Simulation summary

the sixth intermediate in the aqueous cleavage of the Si-N bond of SiF2-NH in the ring SiF2NH(SiH2NH)2 (a cluster model of silicon nitride) by water (helped by H3PO4), 3 further explicit waters, etchant at 1 mol/L, associative path; at this point: adduct by ωB97M-V/SMD//B3LYP-D4 → Wiberg bond index (WBI) for the Si-N bond to the departing group 0.77, partial charge on the central Si from IAO population analysis 1.91 e, IAO-derived partial atomic charge on the N being displaced -1.20 e, Wiberg bond index of the newly formed Si–O bond 0.71
third intermediate in breaking the Si-N bond of the silicon nitride model cluster Si(NH2)2(OH)-NHSiH3 with HF2⁻ ions in water, 1 further explicit water, etchant at 1 mol/L, associative path; at this point: adduct by ωB97M-V/SMD//B3LYP-D4 → Wiberg bond index (WBI) for the Si-N bond to the departing group 0.42, partial charge on the central Si from IAO population analysis 1.78 e, IAO-derived partial atomic charge on the N being displaced -0.96 e, Wiberg bond index of the newly formed Si–F bond 0.54
intermediate of HF2⁻-mediated Si-N bond scission in Si(NH2)3-NH2 (silicon nitride cluster model) in aqueous solution, 1 further explicit water, etchant at 1 mol/L, associative path; at this point: adduct by ωB97M-V/SMD//B3LYP-D4 → Wiberg bond index (WBI) for the Si-N bond to the departing group 0.41, partial charge on the central Si from IAO population analysis 1.76 e, IAO-derived partial atomic charge on the N being displaced -0.79 e, Wiberg bond index of the newly formed Si–F bond 0.47
intermediate of H2PO4⁻-mediated Si-N bond scission in SiH(OH)2-NHSiH3 (silicon nitride cluster model) in aqueous solution, 3 further explicit waters, etchant at 1 mol/L, associative path; at this point: adduct by ωB97M-V/SMD//B3LYP-D4 → Wiberg bond index (WBI) for the Si-N bond to the departing group 0.35, partial charge on the central Si from IAO population analysis 1.60 e, IAO-derived partial atomic charge on the N being displaced -0.94 e
first intermediate in the aqueous cleavage of the Si-N bond of Si(OSi(OH)3)(OH)2-NHSiH3 (a cluster model of nitride with silica on it) by HO2⁻ (keeping its O-O bond), 3 further explicit waters, etchant at 1 mol/L, associative path; at this point: adduct by ωB97M-V/SMD//B3LYP-D4 → Wiberg bond index (WBI) for the Si-N bond to the departing group 0.74, partial charge on the central Si from IAO population analysis 1.82 e, IAO-derived partial atomic charge on the N being displaced -1.19 e
2nd intermediate in Si-N cleavage with OH⁻(aq) as the etching species and the SiF3-N(CH3)2 cluster standing in for SiCN, 3 further explicit waters, etchant at 1 mol/L, associative path; at this point: adduct by ωB97M-V/SMD//B3LYP-D4 → Wiberg bond index (WBI) for the Si-N bond to the departing group 0.41, partial charge on the central Si from IAO population analysis 1.98 e, IAO-derived partial atomic charge on the N being displaced -0.49 e, Wiberg bond index of the newly formed Si–O bond 0.83
first intermediate formed when aqueous HF cleaves the Si-N bond of the silicon nitride model cluster SiF3-N(SiH3)2, 4 further explicit waters, etchant at 1 mol/L, associative path; at this point: adduct by ωB97M-V/SMD//B3LYP-D4 → Wiberg bond index (WBI) for the Si-N bond to the departing group 0.76, partial charge on the central Si from IAO population analysis 1.99 e, IAO-derived partial atomic charge on the N being displaced -1.33 e
the first intermediate in the aqueous cleavage of the Si-N bond of SiCl(OH)2-NHSiH3 (a cluster model of nitride with leftover Cl) by H2PO4⁻, 3 further explicit waters, etchant at 1 mol/L, associative path; at this point: adduct by ωB97M-V/SMD//B3LYP-D4 → Wiberg bond index (WBI) for the Si-N bond to the departing group 0.78, partial charge on the central Si from IAO population analysis 1.75 e, IAO-derived partial atomic charge on the N being displaced -1.19 e
the second intermediate in the aqueous cleavage of the Si-N bond of SiF3-NHSiH3 (a cluster model of silicon nitride) by acid hydrolysis with H3O⁺, 6 further explicit waters, etchant at 1 mol/L, associative path; at this point: adduct by ωB97M-V/SMD//B3LYP-D4 → Wiberg bond index (WBI) for the Si-N bond to the departing group 0.73, partial charge on the central Si from IAO population analysis 1.96 e, IAO-derived partial atomic charge on the N being displaced -1.18 e, Wiberg bond index of the newly formed Si–O bond 0.65
first intermediate of aqueous Si-N bond cleavage by H2O, assisted by H3PO4, in SiF3-NHSi(OH)3 (silicon nitride cluster model), 3 further explicit waters, etchant at 1 mol/L, associative path; at this point: adduct by ωB97M-V/SMD//B3LYP-D4 → Wiberg bond index (WBI) for the Si-N bond to the departing group 0.77, partial charge on the central Si from IAO population analysis 1.98 e, IAO-derived partial atomic charge on the N being displaced -1.21 e, Wiberg bond index of the newly formed Si–O bond 0.46
first transition state in aqueous cleavage of the Si-N bond of Si(NH2)(OH)2-NH2 (cluster model of silicon nitride) by H3PO4 with H3O⁺, 3 further explicit waters, etchant at 1 mol/L, its parts already together, associative path; at this point: Si-O forms by ωB97M-V/SMD//B3LYP-D4 → Wiberg bond index (WBI) for the Si-N bond to the departing group 0.57, partial charge on the central Si from IAO population analysis 1.89 e, IAO-derived partial atomic charge on the N being displaced -0.80 e, bond order (Wiberg) of the nascent Si–O bond 0.12
the second intermediate in the aqueous cleavage of the Si-N bond of Si(NH2)(OH)2-N(SiH3)2 (a cluster model of silicon nitride) by F⁻ with NH4⁺, 3 further explicit waters, etchant at 1 mol/L, its parts already together, associative path; at this point: adduct by ωB97M-V/SMD//B3LYP-D4 → Wiberg bond index (WBI) for the Si-N bond to the departing group 0.56, partial charge on the central Si from IAO population analysis 1.80 e, IAO-derived partial atomic charge on the N being displaced -1.32 e, Wiberg bond index of the newly formed Si–F bond 0.46
first transition state for cleavage of the Si–N bond in the SiCN cluster model Si(CH3)(OH)2-NHSiH3 by H2PO4⁻ in aqueous solution, 3 further explicit waters, etchant at 1 mol/L, associative path; at this point: Si-O forms by ωB97M-V/SMD//B3LYP-D4 → Wiberg bond index (WBI) for the Si-N bond to the departing group 0.49, partial charge on the central Si from IAO population analysis 1.76 e, IAO-derived partial atomic charge on the N being displaced -0.94 e, bond order (Wiberg) of the nascent Si–O bond 0.16
first TS in the aqueous-phase, H3PO4-promoted hydrolysis of the Si-N bond of silicon nitride modeled as the cluster SiF3-NHSi(NH2)3, 3 further explicit waters, etchant at 1 mol/L, associative path; at this point: Si-O forms by ωB97M-V/SMD//B3LYP-D4 → Wiberg bond index (WBI) for the Si-N bond to the departing group 0.83, partial charge on the central Si from IAO population analysis 2.07 e, IAO-derived partial atomic charge on the N being displaced -1.21 e, bond order (Wiberg) of the nascent Si–O bond 0.04
intermediate of H2PO4⁻-mediated Si-N bond scission in Si(NH2)2(OH)-NH2 (silicon nitride cluster model) in aqueous solution, 3 further explicit waters, etchant at 1 mol/L, associative path; at this point: adduct by ωB97M-V/SMD//B3LYP-D4 → Wiberg bond index (WBI) for the Si-N bond to the departing group 0.39, partial charge on the central Si from IAO population analysis 1.76 e, IAO-derived partial atomic charge on the N being displaced -0.77 e